First-principles data

C12H11Cl2MnN5O [#9]; r2SCAN+rVV10; site moments (Mn) 4.07 μB